Calculated properties

## a single Pb adatom on W(100)
transition-state theory on RPBE with r2SCAN+rVV10's prefactor results
remark: the same calculation in r2SCAN+rVV10 missed its lab check on barriers
rate per path of hopping in the easiest direction (25 °C): 44 s⁻¹
rate per path of hopping in the easiest direction (100 °C): 6700 s⁻¹
rate per path of hopping in the easiest direction (250 °C): 2.1e+06 s⁻¹
rate per path of hopping in the easiest direction (400 °C): 4.9e+07 s⁻¹

## single Ga atom adsorbed on Si(111) with a monolayer of Cl (one atop each top-layer Si atom)
transition-state theory on r2SCAN+rVV10 results
remark: this method missed its lab check on barriers; may depend on the cell and k-mesh
rate per path of hopping in the easiest direction (25 °C): 6e+09 s⁻¹
rate per path of hopping in the easiest direction (100 °C): 1.9e+10 s⁻¹
rate per path of hopping in the easiest direction (250 °C): 6.9e+10 s⁻¹

## a single Ga adatom on Ru(0001), with a full layer of H in fcc hollows
transition-state theory on rev-vdW-DF2 with r2SCAN+rVV10's prefactor results
remark: the same calculation in r2SCAN+rVV10 missed its lab check on barriers; only a scale, as the barrier is under 3 kT
rate per path of hopping in the easiest direction (25 °C): 1.1e+11 s⁻¹
rate per path of hopping in the easiest direction (100 °C): 1.9e+11 s⁻¹
rate per path of hopping in the easiest direction (250 °C): 3.5e+11 s⁻¹
rate per path of hopping in the easiest direction (400 °C): 4.9e+11 s⁻¹

## a single S adatom on Ti(0001)
transition-state theory on r2SCAN+rVV10 results
remark: this method missed its lab check on barriers; the prefactor is assumed, and may be tenfold off
rate per path of hopping in the easiest direction (25 °C): 5.9e+09 s⁻¹
rate per path of hopping in the easiest direction (100 °C): 3e+10 s⁻¹
rate per path of hopping in the easiest direction (250 °C): 2.1e+11 s⁻¹
rate per path of hopping in the easiest direction (400 °C): 6.4e+11 s⁻¹